DFT results

* La₄O in No. 221, biaxially strained by -2.4% in the (110) plane: LDA calculated band gap 0.00 eV
* CrNb₂ in No. 140: r2SCAN calculated band gap 0.00 eV
* MoCs₂F₅ in No. 123, biaxially strained by +1.5% in the (001) plane: HSE06 (remark: not the ground state) calculated band gap 3.35 eV
* Al₂Ga₅P₃Sb₄ in No. 160, external pressure of 6 GPa: r2SCAN+SOC calculated band gap 0.00 eV
* NaBa2TlI6 in R3: HISS calculated band gap 4.78 eV
* ordered NbAs₀.₅P₀.₅ in No. 7, applied [100]–[010] shear of +5.4%: HSE06 calculated band gap 0.00 eV
* VGdO₄ in No. 141: HSE06 calculated band gap 4.55 eV
* TlClBr₂ in No. 1: HSE06+D3(BJ) calculated band gap 2.65 eV